Relaxed structures from a DFT study of the aqueous equilibrium [Fe(C6H6O7)(H2O)3] ⇌ [Fe(C6H5O7)(H2O)3]⁻ + H⁺; ligand, in any protonation state: citrate

They can include metastable forms and fragments. Learned potentials proposed many of the starting structures.

A dissolved species (6 C, 1 Fe, 12 H and 10 O atoms, quintet), relaxed in B3LYP-D4 in a continuum of water:
29
pbc="F F F"
Fe -0.538 -1.691 0.326
O 0.02 -0.076 -1.098
C 0.363 1.072 -0.3
C 1.802 0.863 0.197
C 2.157 -0.407 0.98
O 1.332 -1.387 1.036
O 3.278 -0.438 1.518
C 0.28 2.307 -1.228
C 0.927 3.611 -0.783
O 0.636 4.068 0.418
O 1.659 4.245 -1.532
C -0.627 1.16 0.902
O -1.234 0.109 1.243
O -0.753 2.265 1.49
H 2.464 0.874 -0.685
H 2.099 1.717 0.82
H 0.754 2.028 -2.177
H -0.782 2.526 -1.434
O 0.035 -3.428 -0.834
O -2.456 -1.767 -0.683
O -1.134 -3.051 1.889
H -1.54 -3.898 1.646
H -0.425 -4.268 -0.671
H -3.174 -1.274 -0.254
H 0.073 -3.335 -1.799
H -2.818 -2.648 -0.87
H -0.757 0.125 -1.647
H 0.04 3.393 0.92
H -1.68 -2.697 2.61

A dissolved species (6 C, 1 Fe, 14 H and 11 O atoms, quintet), relaxed in B3LYP-D4 in a continuum of water:
32
pbc="F F F"
Fe 0.881 1.402 0.702
O 0.03 -0.077 -0.647
C -0.889 -0.97 -0.01
C -2.356 -0.491 -0.221
C -2.659 0.106 -1.601
O -1.82 0.975 -2.032
O -3.698 -0.233 -2.202
C -0.684 -2.37 -0.586
C 0.709 -2.915 -0.397
O 0.893 -4.06 -1.054
O 1.588 -2.415 0.285
C -0.652 -0.923 1.522
O -0.093 0.136 1.977
O -1.075 -1.854 2.224
H -2.568 0.317 0.497
H -3.041 -1.319 -0.004
H -0.91 -2.367 -1.664
H -1.38 -3.088 -0.125
O 2.666 0.13 0.827
O 1.912 2.364 -0.927
O 1.564 2.768 2.205
O -0.851 2.644 0.162
H 1.282 3.695 2.158
H 3.115 0.104 1.686
H 2.581 1.819 -1.373
H -1.29 2.284 -0.639
H 2.509 2.79 2.422
H 1.341 2.709 -1.634
H -0.739 3.595 0.008
H -0.505 0.42 -1.34
H 2.34 -0.783 0.671
H 1.796 -4.394 -0.891

A dissolved species (6 C, 1 Fe, 16 H and 12 O atoms, quintet), relaxed in B3LYP-D4 in a continuum of water:
35
pbc="F F F"
Fe -0.08 0.276 -2.352
O 1.617 -0.17 3.419
C 0.87 -0.2 2.206
C -0.479 -0.884 2.503
C -1.195 -0.27 3.681
O -1.031 -0.961 4.814
O -1.862 0.749 3.634
C 0.728 1.269 1.712
C -0.007 1.44 0.394
O 0.66 1.171 -0.666
O -1.203 1.813 0.386
C 1.69 -1.029 1.167
O 2.932 -0.953 1.28
O 1.072 -1.707 0.294
H -1.14 -0.795 1.633
H -0.299 -1.948 2.703
H 0.216 1.841 2.497
H 1.747 1.665 1.596
O -1.819 1.648 -2.205
O -0.887 -0.755 -4.058
O 1.69 -1.052 -2.276
O 0.941 1.602 -3.722
O -1.106 -1.228 -1.134
H -0.426 -1.455 -0.443
H 1.687 1.244 -4.229
H 1.647 -1.449 -1.37
H -1.18 -0.212 -4.808
H -1.768 1.807 -1.22
H 2.554 -0.218 3.15
H -1.87 -0.876 -0.653
H -1.618 -1.367 -3.871
H -1.505 -0.514 5.542
H -2.67 1.207 -2.355
H 1.677 -1.8 -2.893
H 0.412 2.111 -4.357

A dissolved species (6 C, 1 Fe, 10 H and 9 O atoms, quintet), relaxed in B3LYP-D4 in a continuum of water:
26
pbc="F F F"
Fe 0.32 0.485 1.87
O -0.349 -0.87 0.288
C 0.244 -0.302 -0.894
C 1.722 -0.723 -0.93
C 2.641 -0.459 0.27
O 2.152 -0.118 1.413
O 3.857 -0.633 0.094
C -0.454 -0.856 -2.145
C -1.934 -0.574 -2.169
O -2.616 -0.464 -1.159
O -2.443 -0.491 -3.391
C 0.108 1.256 -0.838
O -0.079 1.768 0.323
O 0.202 1.901 -1.89
H 2.196 -0.272 -1.814
H 1.753 -1.814 -1.086
H -0.343 -1.953 -2.155
H 0.02 -0.471 -3.055
O 0.792 1.964 3.32
O -1.067 -0.34 3.188
H -1.323 -0.83 0.169
H -3.411 -0.364 -3.342
H 0.258 2.044 4.126
H 0.975 2.871 3.026
H -1.46 0.185 3.905
H -1.761 -0.941 2.874

A dissolved species with 12 outer waters (6 C, 1 Fe, 36 H and 22 O atoms, quintet), relaxed in B3LYP-D4 in a continuum of water:
65
pbc="F F F"
Fe -0.089 -0.867 -0.087
O 0.187 0.699 -1.709
C 0.621 1.916 -1.09
C 2.119 1.79 -0.757
C 2.557 0.721 0.239
O 1.859 -0.34 0.373
O 3.618 0.91 0.871
C 0.399 3.057 -2.112
C 1.065 4.398 -1.859
O 0.87 4.978 -0.697
O 1.731 4.96 -2.725
C -0.201 2.104 0.217
O -0.636 1.051 0.776
O -0.367 3.255 0.68
H 2.648 1.577 -1.701
H 2.495 2.753 -0.389
H 0.758 2.693 -3.081
H -0.681 3.25 -2.205
O 0.828 -2.61 -1.155
O -1.865 -1.484 -0.998
O -0.383 -1.998 1.678
H -0.365 -2.985 1.608
H 1.585 -2.897 -0.591
H -2.719 -1.006 -0.852
H 1.223 -2.21 -1.971
H -2.019 -2.451 -1.032
H -0.724 0.842 -2.109
H 0.332 4.359 -0.078
H -1.178 -1.783 2.225
O -1.114 -0.178 5.203
H -0.449 0.228 4.584
H -0.607 -0.795 5.752
O -2.241 1.184 -2.676
H -2.444 0.652 -3.461
H -2.895 0.896 -1.998
O -3.9 0.218 -0.664
H -4.846 0.031 -0.758
H -3.754 0.508 0.28
O -3.186 0.938 1.819
H -2.26 1.109 1.538
H -3.106 0.112 2.348
O 2.466 3.724 -5.122
H 2.163 4.144 -4.287
H 1.701 3.779 -5.713
O 0.571 0.964 3.421
H 0.176 0.92 2.529
H 1.444 0.51 3.354
O -2.532 -1.346 3.237
H -2.08 -0.993 4.051
H -3.117 -2.059 3.536
O 3.096 -0.213 3.337
H 3.028 -1.175 3.242
H 3.392 0.103 2.448
O 2.868 -2.858 0.693
H 2.637 -1.902 0.77
H 2.528 -3.263 1.505
O 1.765 -1.057 -3.184
H 1.251 -0.31 -2.805
H 1.414 -1.183 -4.078
O -0.404 -4.709 1.402
H -0.839 -4.721 0.518
H -1.035 -5.13 2.005
O -1.357 -4.209 -1.126
H -1.512 -4.831 -1.853
H -0.492 -3.769 -1.315

A dissolved species with 12 outer waters (6 C, 1 Fe, 38 H and 23 O atoms, quintet), relaxed in B3LYP-D4 in a continuum of water:
68
pbc="F F F"
Fe 0.149 1.344 0.323
O -1.042 -0.042 -0.851
C -2.11 -0.681 -0.148
C -3.431 0.082 -0.418
C -3.698 0.43 -1.888
O -2.694 0.679 -2.634
O -4.889 0.494 -2.271
C -2.218 -2.138 -0.605
C -0.947 -2.932 -0.437
O -0.924 -4.054 -1.114
O -0.018 -2.573 0.287
C -1.823 -0.554 1.37
O -1.092 0.435 1.721
O -2.345 -1.358 2.161
H -3.394 1.049 0.111
H -4.28 -0.482 -0.013
H -2.517 -2.18 -1.662
H -3.006 -2.659 -0.037
O 1.544 -0.336 0.533
O 1.209 1.887 -1.5
O 1.275 2.613 1.614
O -1.243 2.96 -0.035
H 1.854 3.226 1.113
H 1.756 -0.55 1.475
H 1.771 1.189 -1.87
H -1.729 2.833 -0.865
H 1.826 2.158 2.296
H 0.535 2.112 -2.206
H -0.844 3.871 -0.09
H -1.464 0.312 -1.691
H 0.961 -1.087 0.285
H -0.018 -4.533 -1.029
O -0.443 -1.681 4.241
H -1.143 -1.672 3.551
H -0.396 -0.736 4.506
O 2.033 -1.421 3.02
H 2.278 -2.249 2.553
H 1.146 -1.595 3.424
O 1.383 -5.219 -1.081
H 1.799 -5.059 -0.213
H 1.881 -4.614 -1.691
O -0.675 2.491 -3.301
H -0.944 3.42 -3.23
H -1.482 1.971 -3.093
O -0.323 1.131 4.302
H -0.65 0.949 3.391
H 0.64 1.261 4.185
O 2.725 -3.42 -2.631
H 3.051 -2.775 -1.958
H 2.109 -2.917 -3.186
O 2.389 -3.621 1.253
H 2.999 -3.132 0.664
H 1.504 -3.349 0.927
O 2.457 1.217 3.621
H 3.243 1.459 4.133
H 2.522 0.252 3.443
O 3.631 -1.815 -0.587
H 4.504 -1.395 -0.617
H 3.007 -1.127 -0.261
O 2.394 4.13 -0.394
H 3.274 4.428 -0.67
H 2.157 3.368 -0.968
O -5.289 1.356 -4.835
H -5.103 1.043 -3.912
H -4.414 1.454 -5.237
O -0.035 5.367 -0.115
H -0.274 5.911 -0.88
H 0.893 5.076 -0.279
